Computed values

[r2SCAN meta-GGA] C20H20S2 in P-1, at 2 GPa (remark: doubtful): hole mass (harmonic mean over directions) = 2.038 m_e
[HSE06 hybrid DFT] CaMg2La in Fm-3m (remark: doubtful: it includes the strain energy of another functional's geometry): formation energy = -0.1 eV per atom
[DFT-LDA] PtZrSe3Te in Pm: density of states within about 0.2 eV of the Fermi level = 0.201 states/eV per atom
[DFT-LDA] TaPd7 in I4/mmm, biaxial ε_∥ = +3%, (110) plane: density of states within about 0.2 eV of the Fermi level = 0.488 states/eV per atom